{"formula": "bare (0001) face of ruthenium", "case": "reaction RuO4 → RuO3* + O* at a full inhibitor layer of ethanethiol (bound by EtSH → C2H5S* + ½ H2; 6.3 per nm²), cell footprint 1.57 nm²", "xc": "optB88-vdW//r2SCAN+rVV10", "remark": "not checked against measurements; the inhibitors move aside, over an unknown barrier; the top may be a constrained point on the way into the layer", "transition-state energy (relative to the separated reactants) [eV]": -0.35, "shift of the transition-state energy by the inhibitor (inhibited less uninhibited surface, each at its best site) [eV]": 4.21}
{"formula": "a-Al2O3 with a surface OH coverage of 7.2 per nm²", "case": "reaction Hf(NO3)4 → Hf(NO3)3* + NO3*, cell footprint 1.11 nm²", "xc": "ωB97M-V//r2SCAN+rVV10", "remark": "r2SCAN+rVV10 missed its lab check on barriers; a lower path may exist; one patch of a glass that a learned potential made; other bonds change too; the slab has a lower form", "transition-state energy (relative to the separated reactants) [eV]": -0.61}
{"formula": "a-TiO2 with a surface OH coverage of 4.1 per nm²", "case": "reaction O-H* + TiCl4 → O-TiCl3* + HCl at a full inhibitor layer of acetic acid (bound by AcOH + OH* → C2H3O2* + H2O; 4.1 per nm²), less one molecule per cell,, cell footprint 1.46 nm²", "xc": "rev-vdW-DF2//r2SCAN+rVV10", "remark": "not checked against measurements; one patch of a glass that a learned potential made", "transition-state energy (relative to the separated reactants) [eV]": -0.35, "activation barrier (from the adsorbed state) [eV]": 0.31, "shift of the transition-state energy by the inhibitor (inhibited less uninhibited surface, each at its best site) [eV]": 0.46, "reaction energy (from the separated reactants to the adsorbed products) [eV]": -0.72, "reaction energy (from the separated reactants to the separated products) [eV]": -0.45}
{"formula": "a-SiO2 with a surface OH coverage of 4.1 per nm²", "case": "reaction O-H* + HfCl4 → O-HfCl3* + HCl at a full inhibitor layer of 2,2,6,6-tetramethyl-3,5-heptanedione (enol) (bound by Hthd + OH* → C11H19O2* + H2O; 1.4 per nm²), less one molecule per cell,, cell footprint 1.45 nm²", "xc": "r2SCAN+rVV10", "remark": "not checked against measurements; one patch of a glass that a learned potential made; the slab has a lower form", "transition-state energy (relative to the separated reactants) [eV]": -0.97, "activation barrier (from the adsorbed state) [eV]": 0.48, "shift of the transition-state energy by the inhibitor (inhibited less uninhibited surface, each at its best site) [eV]": -0.24, "reaction energy (from the separated reactants to the adsorbed products) [eV]": -1.03, "reaction energy (from the separated reactants to the separated products) [eV]": -0.65}
{"formula": "a-Ta2O5 with a surface OH coverage of 4.7 per nm²", "case": "reaction O-H* + Ru(EtCp)2 → O-Ru(EtCp)* + EtCpH (Ru(EtCp)2 = bis(ethylcyclopentadienyl)ruthenium) at a full inhibitor layer of butylphosphonic acid (bound by BuPO3H2 + OH* → PC4H10O3* + H2O; 4.7 per nm²), less one molecule per cell,, cell footprint 1.27 nm²", "xc": "rev-vdW-DF2//r2SCAN+rVV10", "remark": "not checked against measurements; from a constrained structure, not a true saddle; one patch of a glass that a learned potential made; the reference layer relaxed to a lower form; the slab has a lower form", "transition-state energy (relative to the separated reactants) [eV]": 2.60, "activation barrier (from the adsorbed state) [eV]": 3.28, "shift of the transition-state energy by the inhibitor (inhibited less uninhibited surface, each at its best site) [eV]": 2.32}
{"formula": "amorphous Si3N4 with surface densities of 4.3 NH2 and 4.3 NH per nm²", "case": "reaction [C5H7O2]* + HfCp(OMe)3 → OMe* + [C5H7O2]Hf(C5H5)(OMe)2 (HfCp(OMe)3 = (cyclopentadienyl)trimethoxohafnium) at a full inhibitor layer of acetylacetone (enol) (bound by Hacac + NH2* → C5H7O2* + NH3; 3.4 per nm²), cell footprint 1.16 nm²", "xc": "r2SCAN+rVV10", "remark": "not checked against measurements; from a constrained structure, not a true saddle; its edge-sharing tetrahedra may be unusually reactive; one patch of a glass that a learned potential made; the slab has a lower form", "transition-state energy (relative to the separated reactants) [eV]": 3.40, "activation barrier (from the adsorbed state) [eV]": 4.27}
{"formula": "bare (100) face of TiN", "case": "reaction [C4H9S]* + TiCl4 → Cl* + [C4H9S]TiCl3* at a full inhibitor layer of butanethiol (bound by BuSH → C4H9S* + ½ H2; 5.6 per nm²), cell footprint 1.78 nm²", "xc": "r2SCAN+rVV10", "remark": "not checked against measurements; a higher saddle may lie on the way; from a constrained structure, not a true saddle; the reference layer relaxed to a lower form; the top may be a constrained point on the way into the layer", "transition-state energy (relative to the separated reactants) [eV]": 2.32}
{"formula": "bare (110) face of molybdenum", "case": "reaction [C4H7O]* + Ru(EtCp)2 → EtCp* + [C4H7O]Ru(EtCp)* (Ru(EtCp)2 = bis(ethylcyclopentadienyl)ruthenium) at a full inhibitor layer of butanal (bound by butanal → C4H7O* + ½ H2; 5.9 per nm²), cell footprint 1.54 nm²", "xc": "optB88-vdW//r2SCAN+rVV10", "remark": "not checked against measurements; from a constrained structure, not a true saddle", "transition-state energy (relative to the separated reactants) [eV]": 7.78, "activation barrier (from the adsorbed state) [eV]": 8.56}
{"formula": "monoclinic ZrO2(-111), hydroxylated (4.5 bridging OH per nm²)", "case": "reaction O-H* + Mo(NtBu)2(NMe2)2 → O-Mo(NtBu)(NHtBu)(NMe2)2* (Mo(NtBu)2(NMe2)2 = bis(tert-butylimido)bis(dimethylamido)molybdenum), cell footprint 1.33 nm²", "xc": "rev-vdW-DF2//r2SCAN+rVV10", "remark": "r2SCAN+rVV10 missed its lab check on barriers", "transition-state energy (relative to the separated reactants) [eV]": -1.39}
{"formula": "bare (111) face of copper", "case": "reaction [C5H4N]* + Ru(dmbd)(CO)3 → [C5H4N]Ru(dmbd)(CO)2* + CO (Ru(dmbd)(CO)3 = tricarbonyl(2,3-dimethylbutadiene)ruthenium) at a full inhibitor layer of pyridine (bound by pyridine → C5H4N* + ½ H2; 4.7 per nm²), less one molecule per cell,, cell footprint 1.48 nm²", "xc": "optB88-vdW//r2SCAN+rVV10", "remark": "not checked against measurements; from a constrained structure, not a true saddle", "transition-state energy (relative to the separated reactants) [eV]": 2.74, "activation barrier (from the adsorbed state) [eV]": 3.83}
{"formula": "a-InGaZnO4 with a surface OH coverage of 6.9 per nm²", "case": "reaction O-H* + HfCl4 → O-HfCl3* + HCl at a full inhibitor layer of (dimethylamino)trimethylsilane (bound by SiMe3(NMe2) + H* → SiC3H9* + C2H7N; 3.4 per nm²), less one molecule per cell,, cell footprint 1.16 nm²", "xc": "ωB97M-V//r2SCAN+rVV10", "remark": "not checked against measurements; from a constrained structure, not a true saddle; one patch of a glass that a learned potential made; the slab has a lower form; the top may be a constrained point on the way into the layer", "transition-state energy (relative to the separated reactants) [eV]": -0.36, "shift of the transition-state energy by the inhibitor (inhibited less uninhibited surface, each at its best site) [eV]": 1.41}
{"formula": "disordered RuO2 layer on Ru(0001), with 3.8 OH per nm² (a model of ruthenium's native oxide)", "case": "reaction O-H* + SiMe3(NMe2) → O-SiMe3* + HNMe2 (SiMe3(NMe2) = (dimethylamino)trimethylsilane), 1.57 nm² cell", "xc": "RPBE//r2SCAN+rVV10", "remark": "r2SCAN+rVV10 missed its lab check on barriers; a structure isn't fully relaxed; its electronic state is in doubt; one patch of a glass that a learned potential made; other bonds change too", "transition-state energy (relative to the separated reactants) [eV]": 1.23}